DFT results

K3CePu2Se6 in C2/m by r²SCAN+rVV10 shifted to the HSE06 gap → refractive index at long wavelengths 2.17, electronic permittivity 4.71, refractive index at 589 nm 2.28, birefringence at long wavelengths 0.194, birefringence at 589 nm 0.284, onset of direct absorption at 1 per μm 2.29 eV
RbSbClF3 in P-1 by r²SCAN → energy of formation -2.44 eV/atom
monoclinic Y₆SnS₅ (yttrium tin sulfide) in C2/m by r²SCAN → interband ε2 (0.5 eV) 62, interband ε2 (0.75 eV) 22, interband ε2 (1 eV) 8.8, interband ε2 (1.25 eV) 4.7, interband ε2 (1.5 eV) 3.4, interband ε2 (2 eV) 5.6
trigonal TlPu₂O₆ (thallium plutonium oxide) in P3̄1m by HSE06 → theoretical band gap 1.44 eV
LiTl2AcCl6 in P21/c by r²SCAN+rVV10 → mean Bader charge (Li) 0.92 e, mean Bader charge (Tl) 0.75 e, mean Bader charge (Ac) 2.24 e, mean Bader charge (Cl) -0.78 e
tetragonal YZnSi (yttrium zinc silicide) in I4₁md by r²SCAN → energy of formation -0.71 eV/atom
monoclinic Ba₆TeSe₅ in C2/m by r²SCAN+rVV10 → bulk modulus 39 GPa
orthorhombic KTa₃O₆(TeO₃)₂ in Pbcm by r²SCAN+SOC → valence spin splitting 0.00 meV, valence spin splitting coefficient α 0.00 eV Å, conduction spin splitting 0.00 meV, conduction spin splitting coefficient α 0.00 eV Å